[r2SCAN shifted to the HSE06 gap] tetragonal AgCsF3 [I4/mcm]: calculated energy difference ΔE (absorption onset minus band gap) = 0.14 eV, direct absorption edge (α = 10 μm⁻¹) = 2.36 eV, 589 nm absorption coefficient due to k-conserving transitions = 0.90 per μm, ideal PCE at 0.5 μm absorber thickness (direct transitions only) = 19.4 %
[r2SCAN shifted to the HSE06 gap] tetragonal V2LuGdO8 [I-4m2]: static refractive index n(0) = 2.06, high-frequency relative permittivity = 4.26, refractive index at a wavelength of 589 nm = 2.12, long-wavelength birefringence = 0.160, optical anisotropy Δn (589 nm) = 0.174, Abbe coefficient = 28
[r2SCAN+rVV10] orthorhombic TlCs2I3 [Immm]: electric field gradient V_zz at Cs = 1.62 ×10²¹ V/m², asymmetry parameter η of the Cs EFG tensor = 0.14, absolute value of eQV_zz/h at the cesium nucleus = 0.134 MHz, highest NQR transition frequency for Cs = 0.029 MHz, electric field gradient V_zz at Tl = 5.46 ×10²¹ V/m², asymmetry parameter η of the Tl EFG tensor = 0.60
[r2SCAN] tetragonal Zr2HfMg2 [I4/mmm]: ε_2 at 3 eV excluding the intraband (Drude) term = 15, ε_2 at 5 eV excluding the intraband (Drude) term = 4.4
[r2SCAN] tetragonal NdPrS2F2 [P4mm]: average volume per atom = 18.2 Å³ per atom
[r2SCAN+rVV10] CsInNpBr6 [P312]: magnetization M = 0.00 Bohr magnetons per atom
[r2SCAN+rVV10] triclinic C13H20BrNO4 [P-1]: effective electron mass at 11° to the c direction = 3.7 m_e, electron m* at 22° relative to [1−10] = 9.9 m_e, electron mass in a direction 15° away from the perpendicular to the b–c plane = 29 m_e
[r2SCAN] cubic ZnCuTi2 [Fm-3m]: ε_2 at 3 eV excluding the intraband (Drude) term = 11, ε_2 at 5 eV excluding the intraband (Drude) term = 10
[r2SCAN] orthorhombic Ga2PdCaSi [Cmcm]: small-sphere absorption in water over the 400–700 nm range = 15 μm²/μm³, small-sphere absorption in water over the 700–1350 nm range = 5.7 μm²/μm³
[r2SCAN] Fr2HoAgF6 [Fm-3m]: Ho–F nearest-neighbor distance = 2.16 Å, Ag–F nearest-neighbor distance = 2.48 Å, Fr–F nearest-neighbor distance = 3.28 Å
[r2SCAN] monoclinic Mg2Se3O8 [C2/c]: electric field gradient V_zz at Mg = -0.39 ×10²¹ V/m², asymmetry parameter η of the Mg EFG tensor = 0.92, absolute value of eQV_zz/h at the magnesium nucleus = 1.88 MHz, highest NQR transition frequency for Mg = 0.503 MHz
[HSE06] monoclinic CeBa2Li2Se5 [C2/m]: calculated E_g (direct) = 1.94 eV, calculated SOC-corrected band gap = 1.61 eV, calculated direct band gap with SOC = 1.77 eV
[r2SCAN shifted to the HSE06 gap] AlTaO4 [C2/m]: static refractive index n(0) = 1.89, high-frequency relative permittivity = 3.58, refractive index at a wavelength of 589 nm = 1.92, long-wavelength birefringence = 0.064, optical anisotropy Δn (589 nm) = 0.067, Abbe coefficient = 44
[r2SCAN+U] tetragonal MoTiNiO6 [P42nm]: absolute value of eQV_zz/h at the titanium nucleus = 2.14 MHz, highest NQR transition frequency for Ti = 0.458 MHz, electric field gradient V_zz at Mo = -2.17 ×10²¹ V/m², asymmetry parameter η of the Mo EFG tensor = 0.10, absolute value of eQV_zz/h at the molybdenum nucleus = 1.16 MHz, highest NQR transition frequency for Mo = 0.346 MHz
[HSE06] Ag2MnPdCl6 [R3]: calculated electronic band gap = 2.15 eV
[r2SCAN+rVV10] triclinic In2FeTe3Se [P1]: average volume per atom = 31.8 Å³ per atom